DFT results

Crystal; Space group; Case; Method; Remark; Result
BaGe2Ni3; C2/m; -; r²SCAN; -; "barium 5p occupation number per atom 5.9; barycentre of the filled part of the Ba 5p band referenced to the Fermi energy -13.74 eV; nickel 3d occupation number per atom 8.9; barycentre of the filled part of the Ni 3d band referenced to the Fermi energy -1.96 eV; germanium 4s occupation number per atom 1.6; barycentre of the filled part of the Ge 4s band referenced to the Fermi energy -8.91 eV"
C4H8Cl2NpO3; C2/c; -; r2SCAN+rVV10; -; "carbon 2p occupation number per atom 2.9; band center ε_2p − E_VBM of occupied C states -4.17 eV; oxygen 2p occupation number per atom 4.2; band center ε_2p − E_VBM of occupied O states -3.47 eV; chlorine 3p occupation number per atom 5.3; band center ε_3p − E_VBM of occupied Cl states -1.76 eV"
Y2PtZn2; C2/m; -; r²SCAN; -; "absorption cross section per unit volume of a small sphere in water from 400 to 700 nm 25 μm²/μm³; absorption cross section per unit volume of a small sphere in water from 700 to 1350 nm 5.5 μm²/μm³"
O9P2SrV2; Pnma; -; r2SCAN+U; -; "effective mass of holes in the b direction 1.9 m₀; hole effective mass along c 5.7 m₀"
Ag2MnAlTe4; I-4; -; r2SCAN+rVV10; metallic, and in good metals electrons carry most of the heat; "ratio of bulk modulus to shear modulus 5.48; longitudinal acoustic velocity 3.26 km/s; sound velocity v_T (shear mode) 1.25 km/s; mean acoustic wave velocity 1.42 km/s; Debye temperature 135 K; minimum lattice thermal conductivity κ_min 0.33 W/m-K"
CaCl3Cu; C2/c; -; HSE06; -; "calculated minimum direct band gap 4.05 eV; bandgap calculated with spin–orbit coupling (SOC) 3.97 eV"
Ba3Hf2O7; I4/mmm; -; r²SCAN; -; electron effective mass 0.68 m₀
NiAu5; Amm2; -; r²SCAN; -; total magnetic moment per atom 0.00 μ_B/atom
AgAu4Pt; Cmc21; -; r²SCAN; -; "interband contribution to ε_2 at 0.5 eV 72; interband contribution to ε_2 at 0.75 eV 26; interband contribution to ε_2 at 1 eV 18; interband contribution to ε_2 at 1.25 eV 21; interband contribution to ε_2 at 1.5 eV 17; interband contribution to ε_2 at 2 eV 13"
SbSr2; I4/mmm; antimony-121 Mössbauer spectra; r2SCAN+rVV10; -; "Sb Mössbauer isomer shift with respect to InSb 1.48 mm/s; antimony nuclear quadrupole coupling e²Qq 1.52 mm/s; Sb-site V_zz -3.47 ×10²¹ V/m²; asymmetry parameter η of the Sb EFG tensor 0.00"
B3F12Pu; P63/m; -; r²SCAN; -; energy offset ΔE to the next same-spin valence band 0.00 eV
C4H17N8O4PS2; P-1; -; r2SCAN+rVV10 shifted to the HSE06 gap; -; "n(589 nm) at 22° from c 1.67; refractive index at 589 nm for light polarized at 54° to b 1.78; refractive index for 589 nm light polarised at an angle of 37° to the a-axis 1.88"
Al5Au3Ba2; Ibam; -; r²SCAN; -; "barium 5p occupation number per atom 6.0; barycentre of the filled part of the Ba 5p band referenced to the Fermi energy -13.24 eV; gold 5d occupation number per atom 9.6; barycentre of the filled part of the Au 5d band referenced to the Fermi energy -5.15 eV; aluminum 3p occupation number per atom 2.5; barycentre of the filled part of the Al 3p band referenced to the Fermi energy -2.76 eV"
AsAuCu2Se4; I-42m; -; r²SCAN; -; "optical reflectivity R at 450 nm 35 %; optical reflectivity R at 550 nm 41 %; optical reflectivity R at 633 nm 36 %; optical reflectivity R at 650 nm 34 %"
Br6EuNaRb2; Fm-3m; -; r2SCAN+rVV10 shifted to the HSE06 gap; -; "α at 589 nm (direct transitions only) 7.4 per μm; theoretical maximum power conversion efficiency of a 0.5 μm thick solar cell from direct absorption 27.5 %"
HgPd5Se; P4/mmm; -; r²SCAN; -; "absorption cross section per unit volume of a small sphere in water from 400 to 700 nm 18 μm²/μm³; absorption cross section per unit volume of a small sphere in water from 700 to 1350 nm 3.7 μm²/μm³"
RuPdAl2; P4/mmm; -; r²SCAN; -; "hyperbolic bandwidth 0.00 eV; mean interband ε″ (800–2500 nm) 12"
Pb2Se4Si; P21/c; -; r2SCAN+rVV10; -; "Si-site V_zz -0.39 ×10²¹ V/m²; asymmetry parameter η of the Si EFG tensor 0.77"
MnNp3S6; Cmc21; -; r²SCAN; -; cell volume per atom 23.9 Å3/atom
Ir2MgSc4Zn; R-3m; -; r²SCAN; -; "elastic shear modulus 40.1 GPa; E 108 GPa; transverse contraction ratio 0.35; crystal density 7.57 g/cm³; bulk modulus under hydrostatic loading 117 GPa; Ranganathan–Ostoja-Starzewski anisotropy index 0.23"
PdPtY; Cmcm; -; r²SCAN; -; "ω_p 4.53 eV; root-mean-square Fermi velocity 7.18 ×10⁵ m/s; bulk resistivity × electron mean free path 17.6 ×10⁻¹⁶ Ω m²; ħω_p,min 4.11 eV; maximum plasma frequency 4.93 eV; resistivity × MFP along the best axis 15.3 ×10⁻¹⁶ Ω m²"
SrFeGe; P4/nmm; -; r2SCAN+rVV10; -; DOS at E_F 0.055 per eV per atom
β-CoCsO2; -; -; r2SCAN+U; -; "average atomic basin volume of cesium from Bader analysis 34.2 Å3; average atomic basin volume of cobalt from Bader analysis 9.8 Å3; average atomic basin volume of oxygen from Bader analysis 16.7 Å3"
chalcopyrite As2SiZn; -; -; r²SCAN; -; "n-type DOS effective mass 0.65 m₀; effective density of states for electrons at T = 300 K 1.3e+19 cm^-3; energy separation to the next conduction band 0.14 eV; m_h* 0.35 m₀; m_dh* 0.40 m₀; effective valence band density of states (300 K) 6.4e+18 cm^-3"